Calculated properties

a single Y adatom on Ru(0001)
functional: PBEsol
remark: the same calculation in r2SCAN+rVV10 missed its lab check on metal adatoms
adsorption energy from the free atom (negative if bound): -6.367 eV

w-AlN, Ca_{Al}-Si_{Al} complex, charge +1, C1 symmetry, local vibrational mode: the only one, mainly a stretch of N-Si
functional: RPBE at r²SCAN's lattice
remark: may lie within the host's longitudinal optical band
harmonic wavenumber: 905 cm-1

polar o-HfO2 with 12.5% of the cations replaced by Gd and 3.12% of the O sites left vacant as compensation, ε = +2% (biaxial), (001) film, Hf28Gd4O62 SQS supercell, uniform P reversal along the tetragonal-mediated path
functional: r²SCAN+rVV10
remark: not checked against measurements; the tetragonal structure is distorted; the reversed state isn't stable
barrier to reach the tetragonal phase: 33.7 meV per formula unit

monoclinic Ga2O3, Ca_{Ga}-Zr_{Ga} complex, charge +1, spin 1/2, on the Ga site with 6 O at a mean 2.00 Å and the Ga site with 6 O at a mean 2.00 Å, about C1 symmetry, nucleus: Zr with 6 O at 1.96 to 2.18 Å, part of the defect, 5.15 Å from the atom with the most spin
functional: DD-PBE0 on HSE06 geometries
remark: the isotropic part lacks core polarization
axial ⁹¹Zr hyperfine coupling b (A∥ = a + 2b): -0.04 MHz

gas-phase ligand exchange Cu(dmap)2 + SiH(CH3)3 → CuH(dmap) + Si(CH3)3(OCH(CH2N(CH3)2)(CH3)), dmap: 1-dimethylamino-2-propoxide
functional: ωB97X-D3(BJ)
Cu-H distance (new bond in the first product): 1.52 Å
Cu-H Mayer bond order (new bond in the first product): 0.94
Hirshfeld charge on the Cu in the first product: 0.47 e
Si-O distance (new bond in the second product): 1.66 Å
Si-O Mayer bond order (new bond in the second product): 1.11
Hirshfeld charge on the Si in the second product: 0.43 e

AlH(CH3)2* → Al(CH3)2* + H* step on a η2-CuAl(001) slab with Al/Cu termination, Miller indices referred to axes b < c < a
functional: rev-vdW-DF2
Al-H distance in the transition state (breaking bond): 2.62 Å
magnitude of the transition state's imaginary frequency (rigid slab): 362 cm-1
net Bader charge on the adsorbate in the transition state: -0.20 e
zero-point correction to the forward barrier: -0.08 eV

α-quartz SiO2, Al_{Si}-F_{i} complex, spin magnetic moments of 1 and 0 μB in charge states +1 and 0, respectively
functional: HISS + one-dimensional multiphonon theory with HSE06 coupling
remark: the same atoms are lower as another defect; from an extrapolated curve; such values missed their lab check badly, and real capture can be far faster
direct multiphonon capture cross-section at 300 K (hole capture at charge 0): 4.9e-16 cm²

OH-terminated a-InGaZnO4 with 6.9 HCl/nm² adsorbed (rearranged structure), removal of one surface atom as InCl3(g), 1.16 nm² slab cell
functional: r²SCAN+rVV10
remark: not checked against measurements; a rebuilt layer, which a real surface needn't reach; an upper bound; one patch of a glass that a learned potential made
removal energy (at the easiest site found, with any ligands taken from the surface): 3.74 eV

the reaction N2H4* → NH2NH* + H* on Ir(211) precovered with 1.6 (EtCp) per nm², 1.82 nm² cell
functional: rev-vdW-DF2
remark: this method missed its lab check on clean surfaces' barriers; any barrier to entering the layer is left out
energy of the transition state relative to the gas-phase reactant: -1.07 eV

clean α-Al2O3(0001) surface, O atom (in Cl2OW; bonded to W) of reacted WOCl4 (split into Cl2OW (on Al and O) and 2 × Cl (on Al)), θ = 0.73 nm⁻²
functional: PBEsol ΔSCF on r²SCAN+rVV10 geometries
remark: its lab check passed, but had no case like this; other products may be lower; less sure, as electrons probably drifted into a level that the hole pulls down
core-level O 1s binding energy (from the vacuum level of the adsorbate-free surface, calibrated to one measured line): 536.75 eV
core-level O 1s binding-energy shift (relative to the substrate's own line): 1.29 eV

PdSi (Pnma), free-standing 0.99 nm diameter [010] nanowire, 18 atoms per repeat, as Pd9Si9
functional: r2SCAN
share of the bulk's bonds lost in the ideal cut (bonds of up to 2.93 Å): 27 %
share of undercoordinated atoms in the ideal cut: 72 %

O vacancy close to the GaAs(110)/HfO2 interface, 0.8 Å into the amorphous HfO2 from interface 1, the upper (110) face of GaAs against HfO2, at a site bonded to 1 Ga + 2 Hf
functional: TASK
remark: one site in one model; not converged with the cell's size; the same calculation in HSE06 missed its lab check
effective correlation energy U (charge 0): 1.47 eV
effective correlation energy U (charge -1): 0.06 eV

the aqueous cleavage of the Si-Si bond of SiH3-SiH3 (a cluster model of silicon) by water, 2 further explicit waters, in pure water, direct path with no adduct
functional: PBE0-D3(BJ)/SMD//B3LYP-D4
remark: this method missed its lab check
Gibbs energy barrier at 25 °C (largest rise from the reactants or any minimum reached first): 141.5 kJ/mol
log10 of the Eyring rate per bond in s⁻¹ (25 °C, in pure water): -12.0

B-Nb2O5 (C2/c), Fe on Nb's site
functional: DD-RSH-CAM
remark: this charge state isn't settled
distance from the Fe atom to its nearest neighbour, O (charge +7): 1.80 Å
displacement of the Fe atom from the lattice site (charge +7): 1.39 Å
distance from the Fe atom to its nearest neighbour, O (charge +5): 1.81 Å
displacement of the Fe atom from the lattice site (charge +5): 1.09 Å
distance from the Fe atom to its nearest neighbour, O (charge -1): 1.95 Å
displacement of the Fe atom from the lattice site (charge -1): 0.19 Å

rutile GeO2, V_{O} defect, spin magnetic moments of 1 and 0 μB in charge states +1 and 0, respectively
functional: HISS
remark: one charge is never the lowest (negative U); such values missed their lab check
vertical emission energy if radiative (electron capture at charge +1): 0.34 eV
vertical photoionization energy (electron release from charge 0): 3.33 eV
vertical emission energy if radiative (hole capture at charge 0): 1.71 eV
vertical photoionization energy (hole release from charge +1): 4.70 eV

surface reaction NO(ads) → N(ads) + O(ads) on Al-terminated Ni2Al3(10-11)
functional: rev-vdW-DF2
remark: not checked against measurements
reaction energy (each species adsorbed separately): -3.49 eV

HCHO adsorbed on bare monoclinic ZrO2(-111), coverage 0.75 per nm², intact
functional: r²SCAN+rVV10
remark: a bond of the surface opens
deformation energy of the surface: 1.65 eV
deformation energy of the adsorbate: 1.67 eV
interaction energy of the deformed adsorbate and surface: -5.16 eV
nonlocal dispersion term of the adsorption energy: -0.18 eV
zero-point energy change on adsorption: 0.17 eV
highest harmonic wavenumber of the adsorbate: 3004 cm-1

polar orthorhombic HfO2 (space group Pca2_1) with 3.12% of the cations replaced by Ba and 6.25% by Nb, σ = 0, Hf29Nb2BaO64 SQS (one configuration), homogeneous P reversal through P4_2/nmc
functional: r2SCAN
remark: not checked against measurements
energy of the reversed state relative to the start, with the dopants left in place: -8.0 meV per formula unit
spontaneous polarization (half the charge switched along c): 51.5 μC/cm²

ordered In0.25Al0.75As (P-43m), Zr_{In} defect, ordered alloy, chemical potentials referenced to the elemental phases
functional: HSE06
remark: a hybrid suits this metal reservoir poorly; not checked against measurements
formation energy with Fermi level in mid gap: 0.30 eV
most stable charge with Fermi level in mid gap: 1 e
formation energy with Fermi level at valence band top (charge +1): -0.77 eV
formation energy with Fermi level at valence band top (charge 0): 0.62 eV

Ga vacancy near the SiO2 interface on both polar faces of Al0.25Ga0.75N, 1.2-Å depth in Al0.25Ga0.75N relative to interface 2, (000-1) (N-polar) Al0.25Ga0.75N face adjoining SiO2, bonded to 4 N atoms
functional: HISS
remark: one site in one model; includes a wider rearrangement of the stack; not converged with the cell's size; the same calculation in HSE06 missed its lab check
transition level above valence band of Al0.25Ga0.75N (+2/+1): 2.19 eV

reaction AlH3(N(CH3)3)* → AlH3* + N(CH3)3* on Al-terminated Al3Ti(110) precovered with 17.9 Ti per nm², slab cell with a surface area of 1.4 nm²
functional: harmonic transition-state theory on rev-vdW-DF2
remark: this method missed its lab check on clean surfaces' barriers; the surface itself rearranges; the program warned about an electronic state; may be too fast, as any rise to the separated fragments isn't counted; further bonds break past the saddle
log10 of the reaction probability per collision from the gas (300 °C): 0.0

2H-phase WSe2 (P63/mmc) with 1.56% Cl-for-Se substitution (dopant concentration 5.0×10²⁰ cm⁻³), bulk layered host at its undoped r2SCAN+rVV10 lattice constants, regularly spaced neutral dopants, without spin-orbit effects
functional: TASK on r²SCAN+rVV10 geometries
remark: not checked against measurements; its carriers are neither clearly free nor bound
share of the conduction band edge on Cl: 1.9 %
spin splitting of the conduction band edge (minority minus majority): 0.047 eV

GaN(0001) under +3.0% lateral strain with an adlayer of hydrogen outside the reaction site, reaction NH3(g) + CH3* → NH2* + CH4(g) (exchange with a surface group; the molecule's H atom bonds to the surface group's C atom, and the rest of the molecule stays on the surface) at a surface Ga atom, 3/4 ML H, with an H-terminated Ga neighbour, 1.11 nm² supercell
functional: rev-vdW-DF2//r²SCAN+rVV10
remark: not checked against measurements
activation barrier (from the adsorbed state): 1.45 eV
transition-state energy (relative to the separated reactants): -0.25 eV
reverse barrier (from the adsorbed products): 0.29 eV

(0001) slab in vacuum with 6 cation layers cleaved from bulk wurtzite ZnO (space group P6_3mc), 3 each of F⁻ and H⁺ adsorbed on the positive and negative surfaces, respectively, per 2×2 cell of 36 Å²
functional: r²SCAN+rVV10
remark: not checked against measurements; includes the effect of the field from its faces' net charge
excess stress per face along the cell's 6.46 Å edge (positive if tensile): 2.88 N/m
excess stress per face perpendicular to the cell's 6.46 Å edge (positive if tensile): 2.89 N/m
magnitude of the shear excess stress per face along the cell's 6.46 Å edge: 0.00 N/m